Computed values

compound; case; method; remark; binding energy of the occupied level numbered 2 from the HOMO, degenerate sets counted once [eV]; binding energy of the occupied level numbered 3 from the HOMO, degenerate sets counted once [eV]; binding energy of the occupied level numbered 4 from the HOMO, degenerate sets counted once [eV]; binding energy of the occupied level numbered 5 from the HOMO, degenerate sets counted once [eV]; binding energy of the occupied level numbered 6 from the HOMO, degenerate sets counted once [eV]; binding energy of the occupied level numbered 7 from the HOMO, degenerate sets counted once [eV]
gaseous InCpMe2; name: (cyclopentadienyl)dimethylindium; G0W0@ωB97X-D3(BJ)//ωB97X-D3(BJ); not checked against measurements; 9.6; 11.2; 12.7; 13.2; 13.8; 14.0
gaseous Al(iPr)3; name: triisopropylaluminium; G0W0@ωB97X-D3(BJ)//ωB97X-D3(BJ); not checked against measurements; 11.3; 11.9; 13.5; 13.9; 14.7; 15.3
gaseous InCl(NMe2)2; name: chlorobis(dimethylamido)indium; G0W0@ωB97X-D3(BJ)//ωB97X-D3(BJ); not checked against measurements; 8.8; 10.9; 11.3; 11.4; 11.5; 13.2
gaseous SnCl3(NCO); name: trichloro(isocyanato)tin; G0W0@ωB97X-D3(BJ)//ωB97X-D3(BJ); not checked against measurements; 12.6; 12.9; 13.1; 14.4; 16.0; 16.5